Compound  Space group  System  Theory  Remark  ¹³⁹La isotropic hyperfine coupling constant [MHz]  Lanthanum-139 axial hyperfine parameter b (with A∥ = a + 2b) [MHz]
hexagonal lanthanum oxide  P-3m1  antimony substitutional on lanthanum, charge -1, spin 1/2, about Cs symmetry, nucleus: La with 7 O at 2.36 to 2.79 Å, 3.48 Å from the atom with the most spin, mean of 2 alike  r²SCAN on HSE06 geometries  this charge is never the stable one; the isotropic part lacks core polarization  8.00  4.82